Computed values

1. Hf3Fe2In3 (P31m), Cd substituting for In, 1 in 9: BLYP (remark: doubtful: it includes the strain energy of another functional's geometry) substitution energy -0.13 eV
2. CdAuKSe2 (P-1), Ba_K, 1 of 6 replaced: r2SCAN (remark: doubtful: it includes the strain energy of another functional's geometry) substitution energy -0.46 eV
3. NbTi5Si6 (Immm), Al substituting for Si (site 1 of 3), 1 in 12: HSE06 substitution energy 0.25 eV
4. Ti5HfN5 (P-1), C_N (site 1 of 3), 1 of 15 replaced: r2SCAN (remark: doubtful: two programs disagree under PBEsol) substitution energy 1.71 eV
5. Mo2VNbB4 (Amm2), Ga_B (site 1 of 3), 1 of 12 replaced: r2SCAN-L (remark: doubtful: it includes the strain energy of another functional's geometry) substitution energy 2.85 eV
6. Al6PtSr (P4/mmm), Cu_Pt, 1 of 4 replaced: HSE06 substitution energy 2.72 eV
7. strontium dialuminate (SrAl4O7) (C2/c), Br_O (site 1 of 4), 1 of 28 replaced: SCAN+rVV10 (remark: doubtful: it includes the strain energy of another functional's geometry) substitution energy 7.02 eV
8. orthorhombic Al6Mn, Cd_Mn, 1 of 6 replaced: r2SCAN substitution energy 2.94 eV
9. MoW2SnS8 (Pmm2), Ta_W (site 1 of 2), 1 of 4 replaced: HSE06+D3(BJ) substitution energy -1.19 eV
10. stannite CdCu2SiTe4 (I-42m), Pd_Cu, 1 of 8 replaced: PET-OMat-S (machine-learned potential) substitution energy 0.09 eV
11. SnIrY (Pnma), Pd_Ir, 1 of 8 replaced: HSE06 substitution energy -0.33 eV
12. NiAs-type titanium monoselenide, Al_Ti, 1 of 18 replaced: PET-OMat-S (machine-learned potential) substitution energy 2.08 eV
13. Zn7CdTe8 (Cm), In_Zn (site 6 of 7), 1 of 21 replaced: HSE06 (remark: doubtful: it includes the strain energy of another functional's geometry) substitution energy 1.52 eV
14. delafossite silver indium oxide (R-3m), Zr_In, 1 of 7 replaced: rev-vdW-DF2 (remark: doubtful: it includes the strain energy of another functional's geometry) substitution energy -4.78 eV
15. ZnNbTi2 (P4/mmm), Ta_Nb, 1 of 8 replaced: r2SCAN substitution energy 0.15 eV
16. Zn6TaTi2 (P6/mmm), Au_Zn, 1 of 18 replaced: r2SCAN+SOC (remark: doubtful: it includes the strain energy of another functional's geometry) substitution energy -0.32 eV
17. Al4Ga2N5As (Cm), S_N (site 2 of 5), 1 of 10 replaced: LDA (remark: doubtful: it includes the strain energy of another functional's geometry) substitution energy 1.37 eV
18. WCuBa2O6 (I4/mmm), N_O (5-fold site), 1 of 24 replaced: HSE06 (remark: doubtful: it includes the strain energy of another functional's geometry) substitution energy 6.36 eV
19. ZrSi2O6 (C2/c), S_O (site 3 of 3), 1 of 24 replaced: r2SCAN+rVV10 substitution energy 4.20 eV
20. Cs2TaBr2I4 (C2/m), Rb substituting for Cs, 1 in 8: SevenNet-0 (machine-learned potential) substitution energy 0.22 eV
21. MgHg3Se2Te2 (Cmm2), S substituting for Se, 1 in 8: r2SCAN+D3(BJ)+SOC (remark: doubtful: it includes the strain energy of another functional's geometry) substitution energy -0.10 eV
22. Ga5Mg6N (R-3c), Si_Ga (10-fold site), 1 of 10 replaced: PBEsol substitution energy 0.55 eV
23. Nb3Ta2CN4 (P-6m2), Mo_Nb (site 2 of 2), 1 of 12 replaced: HSE06 substitution energy 1.28 eV
24. iron distannide (FeSn2) (Fmmm), Pb_Fe, 1 of 12 replaced: HSE06 substitution energy 1.88 eV
25. BeZn3Te4 (P-4m2), Sb substituting for Te (next to 2 Be and 2 Zn), 1 in 16: r2SCAN substitution energy 1.67 eV
26. Ir2Ti3Ge3 (P-62m), Ga_Ge, 1 of 9 replaced: MACE-MPA-0 (machine-learned potential) substitution energy -0.07 eV
27. SnAu6Pd (P-6m2), Pb_Sn, 1 of 6 replaced: PBEsol substitution energy 0.66 eV
28. Y5Si3 (P6_3/mcm), Li_Si, 1 of 12 replaced: r2SCAN substitution energy 3.04 eV
29. Bi2AuLa (P4/nmm), Ag_Au, 1 of 8 replaced: AM05 (remark: doubtful: it includes the strain energy of another functional's geometry) substitution energy 0.25 eV
30. Ga4PdRh3Y2 (C222), Zr_Y, 1 of 6 replaced: r2SCAN substitution energy 1.23 eV
31. Pt3Al (I4/mcm), W substituting for Pt (site 1 of 2), 1 in 24: LDA (remark: doubtful: it includes the strain energy of another functional's geometry) substitution energy 1.31 eV
32. Zn2HgSe3 (P3m1), Fe_Zn (site 4 of 4), 1 of 12 replaced: r2SCAN (remark: doubtful: the run may have ended in a false, metastable or unconverged electronic or spin state) substitution energy 1.30 eV